{"formula": "rutile HfO2", "sg": "P42/mnm", "case": "(001) surface, 6.4 Å film", "xc": "PBE", "electron affinity (EA) [eV]": 2.24, "experimental value": "HfO2 (phase not stated): electron affinity 2.7 eV"}
{"formula": "Sn2GeSi3N8", "sg": "Pm", "xc": "LDA", "ΔE_f [eV per atom]": -0.74}
{"formula": "TaVN2", "sg": "Imm2", "case": "(100) surface, 7.1 Å film", "xc": "r2SCAN+rVV10", "D(E) averaged from about 0.2 eV below to about 0.2 eV above E_F [states/eV per atom]": 0.592}
{"formula": "zinc blende HgTe", "case": "Te-site Se (Se_Te), 1-in-16 replacement", "xc": "rev-vdW-DF2", "substitution energy [eV]": 0.13}
{"formula": "PtCu", "sg": "C2/m, no. 12", "xc": "r²SCAN", "D(E) averaged from about 0.2 eV below to about 0.2 eV above E_F [states/eV per atom]": 0.620}
{"formula": "PtPdSi", "sg": "I-4m2", "xc": "PBE", "ΔE_f [eV per atom]": -0.63}
{"formula": "Al3P2As", "sg": "Imm2, no. 44", "case": "Al-site Sn (Sn_Al) (next to 2 As and 2 P), 1-in-15 replacement", "xc": "PET-OMat-S (machine-learned potential)", "substitution energy [eV]": 1.36}
{"formula": "W3Ge2Si4", "sg": "C2/m", "case": "(001) surface, 9.0 Å film", "xc": "MACE-MPA-0 (machine-learned potential)", "surface energy per unit area [J m-2]": 2.56}
{"formula": "cubic SrF2", "sg": "Fm-3m", "case": "(311) surface, 13.9 Å film", "xc": "PBEsol", "remark": "doubtful: the cell's symmetry or starting geometry may have kept it from a lower structure", "surface energy per unit area [J m-2]": 0.92, "experimental value": "SrF2 (fluorite, Fm-3m): surface energy 0.356 J/m² (controlled cleavage)"}
{"formula": "WSiC2", "sg": "P3m1, no. 156", "case": "C-site B (B_C) (next to 4 Si), 1-in-16 replacement", "xc": "r²SCAN", "a-axis lattice constant [angstrom]": 3.144, "lattice parameter c [angstrom]": 10.93, "mean dopant–neighbour distance over the 4 closest atoms [angstrom]": 1.963, "change in average atomic volume [%]": 1.006}
{"formula": "Ca3NSb", "sg": "Pm-3m", "xc": "PET-OMat-S+D3(BJ) (machine-learned potential)", "polycrystalline shear modulus in the Voigt-Reuss-Hill approximation [GPa]": 55.35, "VRH Young's modulus [GPa]": 128.4, "second-order elastic constant C11 [GPa]": 139.9, "second-order elastic constant C12 [GPa]": 24.29, "second-order elastic constant C44 [GPa]": 53.77}
{"formula": "BiSb3Se3Te3", "sg": "Pm", "case": "sheet, 1 layer", "xc": "LAK", "remark": "doubtful", "valence band maximum below the vacuum level [eV]": 4.89}
{"formula": "Y2BNBr2", "case": "O substituting for N in a sheet, 1 in 4", "xc": "PW91", "D(E) averaged from about 0.4 eV below to about 0.4 eV above E_F [states/eV per atom]": 0.265}
{"formula": "Ge2SSe", "sg": "Pmc21", "case": "sheet, 2 layers", "xc": "rev-vdW-DF2", "mean nearest-neighbour (NN) spacing [angstrom]": 2.478, "geometric thickness (center to center of the outermost atoms) [angstrom]": 7.990, "average layer spacing d_avg [angstrom]": 5.381}
{"formula": "Al(110) surface", "case": "d_slab = 8.5 Å", "xc": "PBEsol", "work function Φ [eV]": 3.94, "experimental value": "work function 4.23 eV (single crystal, (110) face, recommended from several methods)"}
{"formula": "TiTaRu2", "sg": "Fm-3m, no. 225", "xc": "PBE", "remark": "doubtful", "D(E) averaged from about 0.4 eV below to about 0.4 eV above E_F [states/eV per atom]": 0.809}